a NdS(100)/RbLuSe₂(101̄1) stack was studied in r2SCAN+rVV10, where its smallest cross-interface atomic separation equals 3.05 Å and its interfacial dipole equals 0.565 eV.

a Nb(110)/HfO₂(010) [Pbca] stack, lattice match 2 was studied in r2SCAN+rVV10, where its smallest cross-interface atomic separation equals 2.10 Å.

R-3c NaNO3(0001) on R-3c GaF3(0001) was studied in r2SCAN+rVV10, where its smallest cross-interface atomic separation equals 2.02 Å.

Within r2SCAN+rVV10 with HSE06 band edges, Im-3m Fe(111) on R-3m RbSmO2(0001) (remark: this method failed a lab check: a barrier's change between two metals on one substrate; 4f levels left out) is found to have a Schottky barrier Φn of 4.16 eV and a Schottky barrier Φp of 0.724 eV.

Within r2SCAN+rVV10 with HSE06 band edges, the HgCdTe₂(001) [zincblende (100)]/SnSe₂(0001) heterojunction is found to have a valence band discontinuity ΔEv (positive if higher in HgCdTe₂) of 1.17 eV and a conduction band discontinuity ΔEc (positive if higher in HgCdTe₂) of 0.331 eV.

Within r2SCAN+rVV10, a BaMg₂Bi₂(0001)/SnSe₂(0001) stack is found to have a separation work of 0.505 J/m^2, a smallest cross-interface atomic separation of 2.65 Å and an interfacial dipole of -1.11 eV.

Within r2SCAN+rVV10, P-42m AgIn5Se8(001) on P-4m2 InGaAs2(001) [zincblende (100)] is found to have a separation work of 0.817 J/m^2, a smallest cross-interface atomic separation of 2.51 Å and an interfacial dipole of -0.0513 eV.

a Cs₂TeCl₆(100)/NaF(100) stack was studied in r2SCAN+rVV10, where its separation work equals 0.142 J/m^2, its smallest cross-interface atomic separation equals 2.99 Å and its interfacial dipole equals -0.175 eV.